crystal & space group & case & functional & remark & result \\
\hline
Ca3Cu7Ga2 & C2/m & neutral Cu vacancy (7-fold site), 36-atom cell & r²SCAN & - & mean outward shift of the defect site's first shell of neighbours 0.041 Å; largest shift of a host atom 0.152 Å \\
oxide argyrodite Li6PO5Br & - & neutral missing oxygen atom (V_O) (4-fold site), 52-atom host supercell & r²SCAN & doubtful: a label or description may not fit the structure that was computed & mean outward shift of the defect site's first shell of neighbours -0.141 Å \\
Au1 Rh3 Y4 & P4/mmm, tetragonal & neutral missing yttrium atom (V_Y) (8-fold site), 32-atom host supercell & r²SCAN & - & mean outward shift of the defect site's first shell of neighbours 0.115 Å; largest shift of a host atom 0.610 Å \\
Am1 Br1 O1 & P4/nmm, tetragonal & neutral missing americium atom (V_Am), 24-atom host supercell & PBEsol & - & mean outward shift of the defect site's first shell of neighbours 0.187 Å; largest shift of a host atom 0.187 Å \\
B2 Mg2 Ni1 Rh5 & P4/mbm, tetragonal & neutral magnesium-on-nickel antisite (Mg_Ni), 40-atom host supercell & r²SCAN & - & mean outward shift of the defect site's first shell of neighbours 0.052 Å; largest shift of a host atom 0.057 Å \\
Li2YScSe4 & P2/m & neutral Y-on-Li antisite (site 2 of 2), 32-atom cell & r²SCAN & - & mean outward shift of the defect site's first shell of neighbours 0.032 Å; largest shift of a host atom 0.184 Å \\
As4 Co3 La2 Pt1 & P-4m2, tetragonal & neutral cobalt-on-lanthanum antisite (Co_La), 30-atom host supercell & r²SCAN & - & mean outward shift of the defect site's first shell of neighbours -0.032 Å; largest shift of a host atom 0.139 Å \\
Ga1 Pd1 Ru1 Zn1 & F-43m, cubic & neutral zinc-on-gallium antisite (Zn_Ga), 32-atom host supercell & r²SCAN & - & mean outward shift of the defect site's first shell of neighbours 0.019 Å; largest shift of a host atom 0.032 Å \\
LiAlO2 & I41/amd & neutral Al vacancy, 40-atom cell & r²SCAN & - & mean outward shift of the defect site's first shell of neighbours 0.132 Å; largest shift of a host atom 0.304 Å \\
Ba1 Bi2 Mg2 & I4/mmm, tetragonal & neutral missing magnesium atom (V_Mg), 45-atom host supercell & r²SCAN & - & mean outward shift of the defect site's first shell of neighbours -0.054 Å; largest shift of a host atom 0.171 Å \\
HfZr2S4Se2 & P-3m1 & neutral S-on-Se antisite, 36-atom cell & r²SCAN+D3(BJ) & - & mean outward shift of the defect site's first shell of neighbours -0.027 Å; largest shift of a host atom 0.029 Å \\
As3 In4 N1 & P21, monoclinic & neutral missing indium atom (V_In) (site 4 of 4), 32-atom host supercell & PBEsol & - & mean outward shift of the defect site's first shell of neighbours -0.320 Å; largest shift of a host atom 0.703 Å \\
Mg2 Pd8 Pt3 & P-1, triclinic & neutral platinum-on-palladium antisite (Pt_Pd) (next to 2 Mg, 8 Pd and 2 Pt), 26-atom host supercell & r²SCAN & - & mean outward shift of the defect site's first shell of neighbours -0.003 Å; largest shift of a host atom 0.018 Å \\
Ir1 O6 Sr3 & P21/c, monoclinic & neutral missing oxygen atom (V_O) (site 3 of 3), 40-atom host supercell & r²SCAN & not the ground state & mean outward shift of the defect site's first shell of neighbours 0.164 Å; largest shift of a host atom 0.844 Å \\
Al1 Ga1 Ru4 Sc2 & P4/mmm, tetragonal & neutral gallium-on-aluminum antisite (Ga_Al), 32-atom host supercell & r²SCAN & - & mean outward shift of the defect site's first shell of neighbours 0.001 Å; largest shift of a host atom 0.002 Å \\
Ba3 Sb4 Sc2 & C2/m, monoclinic & neutral missing barium atom (V_Ba) (12-fold site), 36-atom host supercell & r²SCAN & - & mean outward shift of the defect site's first shell of neighbours -0.044 Å; largest shift of a host atom 0.265 Å \\
Mg3Pd2Ag3 & P-62m & neutral Mg vacancy, 24-atom cell & r²SCAN & - & mean outward shift of the defect site's first shell of neighbours -0.043 Å; largest shift of a host atom 0.076 Å \\
Sc6NiZn5 & Cmmm & neutral Zn-on-Sc antisite (next to 1 Ni, 6 Sc and 7 Zn), 36-atom cell & r²SCAN & - & mean outward shift of the defect site's first shell of neighbours -0.056 Å; largest shift of a host atom 0.152 Å \\
Ge3 Mo12 Pt1 & Pmmm, orthorhombic & neutral missing molybdenum atom (V_Mo) (site 3 of 5), 32-atom host supercell & r²SCAN & - & mean outward shift of the defect site's first shell of neighbours -0.025 Å; largest shift of a host atom 0.137 Å \\
Co2NiCuAl4 & Amm2 & neutral Al vacancy (site 2 of 2), 32-atom cell & r²SCAN & - & mean outward shift of the defect site's first shell of neighbours -0.031 Å; largest shift of a host atom 0.185 Å \\
Al1 Ga5 P2 Sb4 & P1, triclinic & neutral missing gallium atom (V_Ga) (site 3 of 3), 24-atom host supercell & r²SCAN & - & mean outward shift of the defect site's first shell of neighbours -0.213 Å; largest shift of a host atom 0.380 Å \\
K1 Mg2 Na1 P2 & P4mm, tetragonal & neutral missing magnesium atom (V_Mg), 24-atom host supercell & r²SCAN & - & mean outward shift of the defect site's first shell of neighbours 0.092 Å; largest shift of a host atom 0.172 Å \\
C3 Hf4 N3 Zr2 & Pmm2, orthorhombic & neutral missing zirconium atom (V_Zr) (site 2 of 2), 24-atom host supercell & r²SCAN & - & mean outward shift of the defect site's first shell of neighbours 0.114 Å; largest shift of a host atom 0.132 Å \\
Al1 B1 Ga1 N3 & Cc, monoclinic & neutral missing aluminum atom (V_Al), 36-atom host supercell & HSE06 & - & mean outward shift of the defect site's first shell of neighbours 0.170 Å; largest shift of a host atom 0.209 Å \\